{"compound": "TaW₈Mo₃", "space_group": "C2/m", "method": "r²SCAN", "density of electronic states at εF [per eV per atom]": 0.34}
{"compound": "Sr₃OTe₂", "space_group": "C2/c", "method": "r2SCAN+rVV10 shifted to the HSE06 gap", "n (E ∥ b, λ = 589 nm)": 2.31, "index of refraction at 589 nm along a principal axis tilted 26° from a": 2.35, "refractive index (589 nm, 29° from c)": 2.37}
{"compound": "AuSiAs", "space_group": "R3m", "method": "HSE", "calculated band gap [eV]": 1.33}
{"compound": "Ca₂Cu₉Zn₃", "space_group": "C222", "method": "r²SCAN", "real part of the dielectric function at 633 nm": -17, "imaginary dielectric function ε2(633 nm)": 11}
{"compound": "YMgSi₂", "space_group": "Pnma", "method": "r²SCAN", "⟨V_Bader⟩(Y) [Å³]": 16.8, "⟨V_Bader⟩(Mg) [Å³]": 6.5, "⟨V_Bader⟩(Si) [Å³]": 27.9}
{"compound": "Rb₂SrMnBr₆", "space_group": "Fm3̄m", "method": "HSE", "max abs(m) in Mn atomic spheres [μB]": 4.54}
{"compound": "FeV(PO₄)₂", "space_group": "P1", "method": "HSE", "calculated minimum direct band gap [eV]": 2.14}
{"compound": "Ba3Pt2Zn3", "space_group": "Cmcm", "method": "r²SCAN", "R(450 nm) [%]": 38, "R(550 nm) [%]": 52, "R(633 nm) [%]": 60, "R(650 nm) [%]": 59}
{"compound": "LaAu₄Zn₂", "space_group": "I4/mmm", "method": "r²SCAN", "plasma frequency [eV]": 5.24, "√⟨v_F²⟩ [×10⁵ m/s]": 7.00, "ρ0 × λ [×10⁻¹⁶ Ω m²]": 13.6, "lowest plasma frequency ωp [eV]": 5.08, "Drude plasma energy (maximum over directions) [eV]": 5.55, "product of bulk resistivity and mean free path (ρ0λ) along the optimal axis [×10⁻¹⁶ Ω m²]": 12.4}
{"compound": "CaB₂C₆", "space_group": "Fmm2", "method": "r²SCAN", "C11 [GPa]": 643, "C12 [GPa]": 1.4, "C13 [GPa]": 101, "C22 [GPa]": 131, "C23 [GPa]": 1.7, "C33 [GPa]": 638}
{"compound": "Fe₃AlC", "space_group": "R3̄m", "method": "r²SCAN", "⟨V_Bader⟩(Fe) [Å³]": 12.3, "⟨V_Bader⟩(Al) [Å³]": 9.8, "⟨V_Bader⟩(C) [Å³]": 8.8}
{"compound": "K₂AgSnF₈", "space_group": "P1̄", "method": "r²SCAN", "Ag-projected spin moment magnitude from a calculation with spin-orbit coupling [μB]": 0.53}
{"compound": "SrCu₂(SeO₃)₂Cl₂", "space_group": "P2₁", "method": "r²SCAN", "average electron effective mass [m_0]": 5.40}
{"compound": "BaTl₂Sb", "space_group": "P4mm", "method": "r2SCAN+rVV10", "Ba 5p orbital occupancy per atom": 6.0, "barium 5p band centre (filled states only, Fermi level at zero) [eV]": -14.21, "Tl 6s orbital occupancy per atom": 1.6, "thallium 6s band centre (filled states only, Fermi level at zero) [eV]": -6.14, "Tl 6p orbital occupancy per atom": 1.7, "Sb 5s orbital occupancy per atom": 1.7}
{"compound": "Sc₂Zn₁₆Sn", "space_group": "R3m", "method": "r²SCAN", "cell volume per atom [Å3/atom]": 15.5}
{"compound": "C₁₄H₁₅ClN₂OPd", "space_group": "P1̄", "method": "r2SCAN+rVV10 shifted to the HSE06 gap", "direct-transition absorption onset at α = 1 × 10⁴ cm⁻¹ [eV]": 3.59, "calculated absorption threshold measured from the band-gap energy [eV]": 0.00, "direct-transition absorption onset at α = 10 × 10⁴ cm⁻¹ [eV]": 3.86, "589 nm absorption coefficient due to k-conserving transitions [per μm]": 0.00, "ideal PCE at 0.5 μm absorber thickness (direct transitions only) [%]": 0.9}
{"compound": "Al", "space_group": "R3̄m", "method": "r²SCAN", "optical absorption per unit volume of a small spherical particle in water between 400 and 700 nm [μm²/μm³]": 1.9, "optical absorption per unit volume of a small spherical particle in water between 700 and 1350 nm [μm²/μm³]": 0.64}
{"compound": "orthorhombic YMnO3", "space_group": "Pnma", "method": "r2SCAN+U shifted to the HSE06 gap", "long-wavelength refractive index": 2.23, "high-frequency dielectric constant": 4.97, "589 nm refractive index": 2.38, "long-wavelength birefringence": 0.128, "birefringence (λ = 589 nm)": 0.214, "direct-transition absorption onset at α = 1 × 10⁴ cm⁻¹ [eV]": 2.68, "expt.": "YMnO3 (hexagonal, P63cm): refractive index = 4 (far infrared, 15 to 50 cm-1, far-infrared transmission)"}
{"compound": "Ba₄AgGa", "space_group": "P4/mmm", "method": "r2SCAN+rVV10", "remark": "metallic, and in good metals electrons carry most of the heat", "Pugh ratio (K/G)": 1.71, "speed of longitudinal sound waves [km s⁻¹]": 2.51, "speed of sound (transverse waves) [km s⁻¹]": 1.44, "mean sound velocity vm [km s⁻¹]": 1.60, "Debye temp. [K]": 136, "amorphous limit of the lattice thermal conductivity [W m-1 K-1]": 0.24}
{"compound": "MgRh₂Ga₄", "space_group": "P4₂/mnm", "method": "r²SCAN", "optical absorption per unit volume of a small spherical particle in water between 400 and 700 nm [μm²/μm³]": 11, "optical absorption per unit volume of a small spherical particle in water between 700 and 1350 nm [μm²/μm³]": 6.5}
{"compound": "KCdCl3", "space_group": "Pnma", "method": "r2SCAN+rVV10", "average electron effective mass [m_0]": 0.44}
{"compound": "Mg₂In₈Sn", "space_group": "C2/m", "method": "r²SCAN", "In 5s orbital occupancy per atom": 1.3, "indium 5s band centre (filled states only, Fermi level at zero) [eV]": -4.94, "In 5p orbital occupancy per atom": 2.0, "indium 5p band centre (filled states only, Fermi level at zero) [eV]": -3.28, "Sn 5s orbital occupancy per atom": 1.4, "tin 5s band centre (filled states only, Fermi level at zero) [eV]": -6.91}
{"compound": "Ni₆Sn₂Si", "space_group": "P6̄2m", "method": "r²SCAN", "real part of the dielectric function at 633 nm": -4.5, "imaginary dielectric function ε2(633 nm)": 23}
{"compound": "ScCo₄Si₂", "space_group": "P4₂/mnm", "method": "r²SCAN", "⟨V_Bader⟩(Sc) [Å³]": 10.4, "⟨V_Bader⟩(Co) [Å³]": 12.2, "⟨V_Bader⟩(Si) [Å³]": 14.5}
{"compound": "NiCuSi", "space_group": "P2₁/m", "method": "r²SCAN", "orbital-resolved DOS at EF for Ni 3d (eV⁻¹ per Ni atom)": 0.42, "orbital-resolved DOS at EF for Cu 3d (eV⁻¹ per Cu atom)": 0.12, "orbital-resolved DOS at EF for Si 3p (eV⁻¹ per Si atom)": 0.37}
{"compound": "AuZnGa₄", "space_group": "P222", "method": "r²SCAN", "plasma frequency [eV]": 5.50, "√⟨v_F²⟩ [×10⁵ m/s]": 8.16, "ρ0 × λ [×10⁻¹⁶ Ω m²]": 14.2, "lowest plasma frequency ωp [eV]": 5.23, "Drude plasma energy (maximum over directions) [eV]": 5.83, "product of bulk resistivity and mean free path (ρ0λ) along the optimal axis [×10⁻¹⁶ Ω m²]": 12.9}
{"compound": "Sc₄PdZn₂Al", "space_group": "R3̄m", "method": "r²SCAN", "G [GPa]": 45.9, "Young's modulus (Y) [GPa]": 118, "Poisson ratio": 0.28, "mass per unit volume [g/cm^3]": 4.97, "K [GPa]": 90.0, "universal anisotropic index": 1.2}
{"compound": "LiSrSnN", "space_group": "I4mm", "method": "r²SCAN", "orbital-resolved DOS at EF for Sr 4d (eV⁻¹ per Sr atom)": 0.13, "orbital-resolved DOS at EF for Sn 5s (eV⁻¹ per Sn atom)": 0.043, "orbital-resolved DOS at EF for Sn 5p (eV⁻¹ per Sn atom)": 0.41, "orbital-resolved DOS at EF for N 2p (eV⁻¹ per N atom)": 0.18}
{"compound": "AgBiCo₂F₈", "space_group": "Cmmm", "method": "r2SCAN+U", "splitting between the top valence band and the next same-spin band [eV]": 0.00}
{"compound": "YAu₄Sn₂", "space_group": "R3̄m", "method": "r²SCAN", "Y 4d orbital occupancy per atom": 2.1, "yttrium 4d band centre (filled states only, Fermi level at zero) [eV]": -2.86, "Au 5d orbital occupancy per atom": 9.7, "gold 5d band centre (filled states only, Fermi level at zero) [eV]": -4.76, "Sn 5s orbital occupancy per atom": 1.5, "tin 5s band centre (filled states only, Fermi level at zero) [eV]": -7.88}
{"compound": "Li₂PaSnCl₈", "space_group": "P1̄", "method": "r2SCAN+rVV10", "Cl 3p orbital occupancy per atom": 5.4, "band center ε_3p − E_VBM of occupied Cl states [eV]": -3.99}
{"compound": "AgNi₂RuO₆", "space_group": "R3", "method": "r2SCAN+U", "electron density-of-states effective mass [m_0]": 3.7, "Nc at 300 K [cm⁻³]": 1.8e+20, "energy difference from the first conduction band to the next with the same spin [eV]": 0.23, "energy separation to the opposite-spin conduction band minimum [eV]": 0.53, "hole effective mass [m_0]": 1.7, "hole density-of-states effective mass [m_0]": 3.8}